Relaxed structures from a DFT study of Ga on Si's site at the Si core of the 90° Shockley partial in SiC (F-43m)

They can include metastable forms and reference structures, such as a clean host or a free molecule. Learned potentials proposed many of the starting structures, and made any amorphous part.

The defect in the dipole's cell (C288GaSi287, net moment 1 μB), relaxed in r2SCAN:
576
Lattice="15.0888 -15.1411 0.0158 16.9147 15.1411 -0.0209 0 0 12.3218" pbc="T T T"
C 8.442 -7.883 0.015
Si 15.608 -7.255 0.006
Si 20.907 -7.253 0.004
C 15.644 -5.364 0.006
C 20.927 -5.38 0.008
Si 22.7 -4.784 0.025
Si 6.597 -4.705 0.008
Si 17.432 -4.735 0.004
C 22.752 -2.899 0.025
C 27.846 -2.915 0.007
C 6.517 -2.821 0.003
C 17.537 -2.845 0.002
Si 2.88 -2.199 0.007
Si 14.028 -2.197 0.002
C 2.635 -0.309 0.018
C 14.285 -0.313 0.001
C 16.275 2.211 -0.001
C 27.27 2.158 0.004
C 5.883 2.254 -0.005
C 11.072 2.356 -0.001
Si 18.077 2.842 -0.005
Si 29.045 2.83 -0.008
Si 12.824 2.903 0.004
C 18.152 4.733 0.001
C 23.549 4.681 0.028
C 12.869 4.769 0.009
Si 25.352 5.33 0.003
Si 9.346 5.397 -0.006
Si 14.63 5.38 0.005
Si 19.949 5.353 0.005
C 9.341 7.25 0.002
C 14.637 7.258 0.007
C 19.965 7.25 0.001
Si 11.106 7.857 0.022
Si 16.401 7.888 0
Si 21.754 7.883 0.005
C 11.082 9.719 0.049
C 16.364 9.776 -0.005
C 21.728 9.782 -0.005
Si 12.828 10.357 0.006
Si 18.129 10.409 -0.008
C 18.034 12.299 -0.018
Si 6.064 0.358 0.05
Si 10.903 0.511 0.141
Si 23.544 2.755 0.065
Si 24.522 -2.322 0.171
C 25.057 -0.499 0.606
Si 8.809 0.511 1.22
C 26.591 -0.492 1.315
C 13.055 -12.936 1.544
Si 14.817 -12.296 1.547
C 14.74 -10.407 1.547
C 20.031 -10.365 1.534
Si 16.508 -9.772 1.547
C 11.13 -7.887 1.545
C 16.492 -7.885 1.545
C 21.774 -7.873 1.545
Si 12.93 -7.254 1.547
Si 18.263 -7.252 1.545
C 12.965 -5.352 1.546
C 18.292 -5.37 1.545
C 7.55 -5.301 1.545
Si 20.066 -4.753 1.548
Si 9.369 -4.666 1.512
Si 14.771 -4.729 1.546
C 20.148 -2.868 1.541
C 14.876 -2.836 1.547
C 9.414 -2.745 1.46
Si 11.336 -2.153 1.528
Si 16.694 -2.204 1.54
C 22.17 -0.381 1.49
C 16.933 -0.318 1.526
Si 18.758 0.311 1.499
Si 30.177 0.312 1.506
C 3.261 2.229 1.533
C 13.648 2.221 1.544
C 18.959 2.199 1.529
C 8.451 2.329 1.485
Si 20.793 2.804 1.534
Si 4.984 2.905 1.52
Si 15.425 2.85 1.542
Si 10.202 2.953 1.532
C 15.496 4.737 1.544
C 20.846 4.708 1.542
C 26.244 4.665 1.537
C 10.221 4.802 1.544
Si 6.696 5.413 1.518
Si 11.991 5.385 1.548
Si 17.274 5.368 1.542
C 22.667 7.25 1.548
C 17.29 7.259 1.541
Si 13.748 7.875 1.548
Si 19.07 7.889 1.54
C 13.714 9.752 1.549
C 19.04 9.785 1.535
Si 15.463 10.396 1.536
Si 20.819 10.427 1.533
C 15.372 12.281 1.522
Si 17.111 12.929 1.52
C 16.893 14.821 1.51
Si 11.132 -9.804 1.55
Si 23.546 -7.288 1.554
Si 7.545 -7.233 1.558
C 23.542 -5.441 1.562
Si 25.291 -4.835 1.627
C 3.821 -2.818 1.553
Si 21.923 -2.271 1.555
Si 26.965 -2.328 1.555
Si 5.604 -2.146 1.564
C 5.303 -0.259 1.618
C 11.752 -0.298 1.589
Si 3.474 0.343 1.566
Si 13.496 0.33 1.558
Si 26.27 2.727 1.551
Si 22.654 5.327 1.567
C 11.99 7.247 1.559
C 25.263 -2.992 1.716
C 24.384 2.107 1.656
Si 23.919 0.232 1.869
C 9.112 -0.276 2.924
Si 8.607 -2.104 3.027
C 29.28 -0.336 3.007
Si 21.338 0.268 3.019
Si 27.402 0.265 2.961
Si 7.579 2.954 3.024
C 15.715 -12.927 3.087
Si 17.464 -12.286 3.091
C 12.052 -10.424 3.087
C 17.395 -10.402 3.087
Si 13.835 -9.783 3.086
Si 19.15 -9.759 3.083
C 8.443 -7.887 3.095
C 13.824 -7.888 3.085
C 19.131 -7.887 3.085
Si 15.608 -7.256 3.085
Si 20.894 -7.269 3.085
Si 10.238 -7.234 3.084
C 15.645 -5.366 3.085
C 20.902 -5.413 3.088
C 10.258 -5.309 3.072
Si 22.668 -4.843 3.095
Si 12.081 -4.705 3.087
Si 17.431 -4.736 3.084
Si 6.653 -4.639 3.09
C 22.675 -3.017 3.091
C 27.848 -2.902 3.102
C 12.165 -2.806 3.097
C 17.533 -2.848 3.081
C 6.646 -2.668 3.087
Si 2.863 -2.2 3.085
Si 14.023 -2.191 3.091
Si 19.324 -2.223 3.079
C 2.613 -0.309 3.084
C 14.296 -0.307 3.111
C 19.544 -0.335 3.057
Si 0.818 0.322 3.068
Si 10.876 0.349 3.101
Si 16.103 0.324 3.086
C 11.019 2.24 3.066
C 16.285 2.212 3.08
C 21.657 2.156 3.097
C 27.245 2.163 3.063
C 5.823 2.353 3.071
Si 18.086 2.84 3.074
Si 29.034 2.818 3.058
Si 12.792 2.857 3.08
C 12.847 4.737 3.087
C 18.159 4.735 3.079
C 23.546 4.68 3.128
C 7.578 4.808 3.05
Si 25.353 5.326 3.085
Si 9.342 5.404 3.078
Si 14.619 5.364 3.084
Si 19.956 5.357 3.082
C 14.629 7.245 3.086
C 9.338 7.257 3.086
C 19.977 7.263 3.079
Si 11.107 7.85 3.105
Si 16.396 7.882 3.081
Si 21.771 7.903 3.083
C 11.09 9.702 3.131
C 16.359 9.77 3.076
C 21.762 9.827 3.073
Si 12.827 10.359 3.095
Si 18.123 10.405 3.072
C 18.023 12.294 3.062
Si 14.465 12.916 3.054
Si 6.01 0.5 3.207
Si 23.532 2.756 3.185
Si 24.356 -2.346 3.268
C 23.843 -0.513 3.732
Si 8.105 0.512 4.251
C 22.303 -0.501 4.405
C 26.735 -0.38 4.547
C 13.039 -12.939 4.621
Si 14.809 -12.301 4.626
C 14.735 -10.41 4.628
C 20.03 -10.363 4.633
Si 11.151 -9.784 4.628
Si 16.504 -9.774 4.627
C 11.142 -7.878 4.622
C 16.488 -7.888 4.627
C 21.777 -7.877 4.625
Si 18.259 -7.255 4.625
Si 23.546 -7.281 4.641
Si 7.544 -7.235 4.635
Si 12.936 -7.25 4.625
C 12.972 -5.353 4.622
C 18.286 -5.376 4.626
C 23.543 -5.426 4.647
C 7.55 -5.304 4.629
Si 20.059 -4.765 4.626
Si 9.366 -4.668 4.623
Si 14.775 -4.73 4.625
C 20.134 -2.891 4.623
C 3.805 -2.834 4.619
C 14.884 -2.841 4.625
C 9.404 -2.739 4.621
Si 21.905 -2.328 4.613
Si 26.959 -2.272 4.632
Si 16.696 -2.205 4.623
Si 5.573 -2.148 4.621
C 16.936 -0.319 4.623
Si 3.413 0.334 4.638
Si 13.441 0.34 4.65
Si 18.74 0.314 4.604
Si 30.151 0.309 4.568
C 3.253 2.228 4.62
C 13.638 2.222 4.624
C 18.947 2.204 4.618
C 8.437 2.322 4.556
Si 15.423 2.847 4.619
Si 20.774 2.818 4.621
Si 26.34 2.806 4.636
Si 4.978 2.91 4.619
Si 10.195 2.904 4.602
C 15.493 4.735 4.623
C 20.839 4.719 4.627
C 26.28 4.709 4.62
C 10.215 4.77 4.612
Si 22.647 5.339 4.648
Si 6.698 5.404 4.599
Si 11.984 5.372 4.629
Si 17.274 5.364 4.62
C 11.986 7.237 4.64
C 17.289 7.255 4.62
C 22.664 7.257 4.629
Si 13.747 7.868 4.628
Si 19.069 7.884 4.619
C 13.715 9.742 4.628
C 19.036 9.778 4.612
Si 15.461 10.395 4.615
Si 20.814 10.419 4.611
C 15.368 12.285 4.601
Si 17.107 12.93 4.599
C 16.884 14.823 4.58
Si 25.3 -4.825 4.685
C 25.277 -2.973 4.741
Si 11.298 -2.154 4.652
C 5.157 -0.284 4.67
C 11.59 -0.27 4.696
C 24.558 2.141 4.741
Si 24.988 0.259 4.954
C 7.813 -0.289 5.95
Si 21.511 0.259 6.05
C 10.273 -5.336 6.148
Si 8.318 -2.145 6.091
C 19.632 -0.338 6.104
C 29.361 -0.34 6.125
Si 27.567 0.263 6.081
C 21.689 2.157 6.138
C 5.876 2.253 6.142
Si 7.59 2.937 6.108
C 7.578 4.792 6.132
C 18.028 12.296 6.143
Si 14.47 12.907 6.142
C 15.71 -12.928 6.169
Si 17.459 -12.285 6.17
C 12.055 -10.416 6.17
C 17.396 -10.398 6.169
Si 13.837 -9.779 6.17
Si 19.149 -9.744 6.165
C 8.443 -7.885 6.175
C 13.824 -7.884 6.168
C 19.137 -7.871 6.167
Si 15.608 -7.255 6.168
Si 20.906 -7.253 6.165
Si 10.242 -7.245 6.162
C 15.644 -5.364 6.168
C 20.926 -5.38 6.169
Si 22.699 -4.785 6.185
Si 6.599 -4.701 6.167
Si 12.089 -4.717 6.163
Si 17.431 -4.735 6.166
C 22.752 -2.899 6.186
C 27.845 -2.916 6.168
C 6.521 -2.81 6.159
C 12.193 -2.825 6.164
C 17.537 -2.845 6.164
Si 2.871 -2.2 6.166
Si 14.031 -2.198 6.166
Si 19.335 -2.221 6.155
C 2.607 -0.312 6.182
C 14.292 -0.314 6.169
Si 0.805 0.321 6.159
Si 16.091 0.323 6.156
Si 6.044 0.358 6.158
C 16.277 2.211 6.162
C 27.269 2.157 6.165
C 11.074 2.35 6.155
Si 18.078 2.842 6.157
Si 23.544 2.755 6.226
Si 29.045 2.829 6.153
Si 12.825 2.901 6.162
C 18.153 4.733 6.162
C 23.549 4.681 6.188
C 12.867 4.767 6.169
Si 25.352 5.329 6.164
Si 9.344 5.39 6.152
Si 14.629 5.378 6.165
Si 19.949 5.353 6.165
C 9.339 7.244 6.161
C 14.636 7.256 6.168
C 19.966 7.251 6.162
Si 11.104 7.853 6.183
Si 16.4 7.887 6.161
Si 21.755 7.884 6.166
C 11.081 9.716 6.21
C 16.362 9.774 6.156
C 21.729 9.786 6.154
Si 12.827 10.355 6.167
Si 18.126 10.406 6.152
Si 24.522 -2.323 6.332
Si 10.913 0.503 6.288
C 25.056 -0.499 6.767
Si 8.806 0.505 7.301
C 26.591 -0.493 7.476
C 9.404 -2.754 7.603
C 8.454 2.319 7.627
C 13.055 -12.936 7.706
Si 14.816 -12.296 7.71
C 14.74 -10.407 7.709
C 20.035 -10.372 7.695
Si 11.132 -9.805 7.712
Si 16.508 -9.772 7.709
C 11.13 -7.888 7.707
C 16.492 -7.885 7.708
C 21.775 -7.88 7.701
Si 12.93 -7.254 7.709
Si 18.262 -7.252 7.708
Si 23.546 -7.291 7.714
Si 7.544 -7.236 7.717
C 12.965 -5.353 7.709
C 18.292 -5.37 7.707
C 23.541 -5.443 7.722
C 7.548 -5.306 7.703
Si 20.066 -4.753 7.709
Si 9.366 -4.671 7.664
Si 14.77 -4.73 7.709
C 20.148 -2.869 7.703
C 3.82 -2.821 7.71
C 14.876 -2.837 7.711
Si 21.923 -2.272 7.716
Si 26.965 -2.328 7.716
Si 5.604 -2.163 7.718
Si 11.328 -2.153 7.688
Si 16.694 -2.205 7.703
C 22.17 -0.382 7.651
C 5.311 -0.274 7.74
C 11.742 -0.296 7.748
C 16.934 -0.318 7.69
Si 3.463 0.341 7.708
Si 13.491 0.331 7.722
Si 18.759 0.31 7.661
Si 30.175 0.311 7.671
C 3.266 2.227 7.692
C 13.644 2.221 7.705
C 18.959 2.199 7.691
Si 26.269 2.726 7.712
Si 15.422 2.85 7.704
Si 20.793 2.803 7.695
Si 4.991 2.9 7.672
Si 10.201 2.95 7.686
C 15.494 4.737 7.705
C 20.845 4.708 7.704
C 26.244 4.665 7.699
C 10.22 4.799 7.702
Si 22.653 5.326 7.727
Si 6.7 5.404 7.673
Si 11.989 5.383 7.708
Si 17.274 5.367 7.702
C 11.989 7.246 7.72
C 22.666 7.249 7.708
C 17.289 7.258 7.702
Si 13.748 7.874 7.709
Si 19.07 7.888 7.7
C 13.714 9.751 7.71
C 19.038 9.784 7.695
Si 15.462 10.395 7.697
Si 20.818 10.424 7.693
C 15.371 12.281 7.684
Si 17.11 12.929 7.682
C 16.89 14.821 7.678
Si 25.291 -4.836 7.788
C 24.384 2.107 7.817
C 25.263 -2.993 7.877
Si 23.919 0.232 8.03
C 9.064 -0.313 8.979
Si 27.402 0.265 9.123
C 15.721 -12.927 9.249
C 12.052 -10.423 9.249
C 17.399 -10.404 9.248
Si 13.835 -9.783 9.248
Si 19.154 -9.764 9.245
C 13.824 -7.888 9.247
C 19.134 -7.891 9.246
Si 15.608 -7.257 9.247
Si 20.897 -7.273 9.244
Si 10.236 -7.232 9.245
C 15.645 -5.367 9.246
C 20.903 -5.416 9.248
C 10.254 -5.304 9.232
Si 12.077 -4.703 9.248
Si 17.431 -4.736 9.246
Si 6.65 -4.647 9.248
C 17.534 -2.849 9.243
C 6.641 -2.684 9.24
Si 2.87 -2.203 9.246
Si 19.324 -2.224 9.24
Si 8.591 -2.113 9.17
C 2.635 -0.309 9.246
C 19.545 -0.336 9.219
C 29.28 -0.336 9.171
Si 0.827 0.323 9.231
Si 16.099 0.323 9.248
Si 21.339 0.268 9.181
Si 10.835 0.353 9.243
C 11.007 2.244 9.226
C 16.282 2.211 9.241
C 27.245 2.163 9.225
C 5.844 2.33 9.227
Si 18.084 2.84 9.236
Si 29.034 2.819 9.22
Si 7.604 2.945 9.191
Si 12.784 2.857 9.24
C 12.846 4.738 9.247
C 18.158 4.734 9.24
C 7.579 4.804 9.204
Si 25.352 5.326 9.246
Si 9.344 5.404 9.239
Si 14.618 5.364 9.245
Si 19.955 5.356 9.243
C 14.629 7.246 9.247
C 9.338 7.257 9.246
C 19.975 7.262 9.24
Si 16.396 7.882 9.242
Si 21.77 7.9 9.244
C 16.36 9.771 9.237
C 21.76 9.823 9.233
Si 18.124 10.405 9.233
C 18.028 12.295 9.223
Si 14.466 12.917 9.216
Si 17.47 -12.286 9.252
C 8.442 -7.887 9.255
Si 22.669 -4.844 9.255
C 22.675 -3.018 9.252
C 27.849 -2.902 9.263
C 12.158 -2.804 9.258
Si 14.018 -2.191 9.253
C 14.288 -0.307 9.273
Si 5.961 0.49 9.301
C 21.657 2.156 9.258
Si 23.532 2.756 9.346
C 23.546 4.68 9.289
Si 11.108 7.85 9.266
C 11.091 9.703 9.292
Si 12.827 10.36 9.256
Si 24.356 -2.347 9.429
C 23.843 -0.513 9.893
Ga 8.242 0.49 10.548
C 22.304 -0.502 10.566
C 26.734 -0.38 10.708
Si 30.155 0.309 10.729
C 8.444 2.412 10.741
C 16.892 14.823 10.741
C 13.041 -12.939 10.781
Si 14.812 -12.301 10.787
C 14.737 -10.41 10.789
C 20.038 -10.371 10.791
Si 11.15 -9.781 10.789
Si 16.506 -9.775 10.788
C 11.14 -7.874 10.783
C 16.489 -7.889 10.787
C 21.779 -7.878 10.785
Si 18.26 -7.256 10.785
Si 23.548 -7.28 10.802
Si 7.543 -7.235 10.795
Si 12.935 -7.248 10.785
C 12.97 -5.352 10.783
C 18.287 -5.377 10.786
C 23.544 -5.425 10.808
C 7.547 -5.306 10.79
Si 20.06 -4.766 10.786
Si 25.301 -4.824 10.846
Si 9.36 -4.66 10.784
Si 14.773 -4.73 10.785
C 20.134 -2.893 10.783
C 3.814 -2.83 10.781
C 14.882 -2.841 10.785
C 9.389 -2.727 10.785
Si 21.905 -2.328 10.774
Si 26.96 -2.271 10.793
Si 5.592 -2.163 10.781
Si 11.283 -2.151 10.812
Si 16.695 -2.205 10.783
C 5.231 -0.283 10.824
C 16.935 -0.319 10.783
Si 3.443 0.341 10.796
Si 13.423 0.343 10.806
Si 18.739 0.314 10.765
C 3.267 2.228 10.78
C 13.632 2.224 10.784
C 18.947 2.204 10.779
Si 15.419 2.847 10.78
Si 20.774 2.818 10.782
Si 26.34 2.806 10.797
Si 4.995 2.901 10.79
Si 10.196 2.928 10.768
C 15.492 4.735 10.784
C 20.838 4.718 10.788
C 26.28 4.71 10.781
C 10.226 4.79 10.776
Si 22.647 5.338 10.809
Si 6.705 5.403 10.761
Si 11.989 5.381 10.791
Si 17.273 5.364 10.781
C 11.991 7.245 10.802
C 17.289 7.256 10.781
C 22.663 7.256 10.79
Si 13.75 7.872 10.789
Si 19.069 7.885 10.78
C 13.718 9.746 10.789
C 19.038 9.78 10.773
Si 15.463 10.398 10.776
Si 20.817 10.419 10.773
C 15.371 12.287 10.762
Si 17.112 12.931 10.76
C 25.278 -2.972 10.902
C 11.552 -0.265 10.85
C 24.558 2.141 10.902
Si 24.988 0.259 11.115
Si 21.511 0.259 12.21
Si 27.568 0.264 12.241
C 15.714 -12.927 12.327
Si 17.464 -12.286 12.332
C 12.055 -10.415 12.33
C 17.398 -10.399 12.328
Si 13.838 -9.778 12.33
Si 19.152 -9.745 12.325
C 13.824 -7.883 12.328
C 19.139 -7.872 12.325
Si 10.24 -7.24 12.324
C 10.27 -5.328 12.311
Si 12.088 -4.714 12.322
C 12.19 -2.822 12.321
Si 19.335 -2.221 12.315
Si 8.311 -2.147 12.287
C 7.787 -0.336 12.291
C 19.632 -0.338 12.264
C 29.362 -0.339 12.284
Si 0.819 0.322 12.317
Si 16.087 0.323 12.313
C 21.689 2.157 12.299
Si 7.594 2.956 12.281
C 7.576 4.81 12.307
Si 14.471 12.908 12.303
